Computed values

r²SCAN+rVV10 predicts that GaAs(110) + 8.9 F/nm² (adsorbed on the bare surface) (A = 1.35 nm² per surface cell) (remark: a rebuilt layer, which a real surface needn't reach) has a mean Bader charge before modification of surface Ga bonded to 1 F of the added atoms of 0.71 e, a mean QTAIM (Bader) atomic charge of surface Ga in the modified surface, 1 added F attached of 0.98 e, a d_bb(Ga–As), mean over intact back bonds, before modification, surface Ga bonded to 1 added F of 2.445 Å and an average length of the unbroken Ga–As back bonds after surface modification, for surface Ga atoms with 1 added F attached of 2.433 Å.

r²SCAN+rVV10 predicts that N-covered Rh(111) at a coverage of 8.0 N atoms/nm², starting from the clean surface (A = 0.75 nm² per surface cell) (remark: r2SCAN+rVV10's magnetism here may be an artefact) has a mean Bader charge before modification of surface Rh bonded to 1 N of the added atoms of -0.05 e, a mean QTAIM (Bader) atomic charge of surface Rh in the modified surface, 1 added N attached of 0.23 e, a mean Rh–Rh back-bond length before modification, for back bonds that stay intact, surface Rh bonded to 1 of the added N of 2.668 Å and a mean d(Rh–Rh) of intact back bonds, post-modification, surface Rh with 1 added N of 2.680 Å.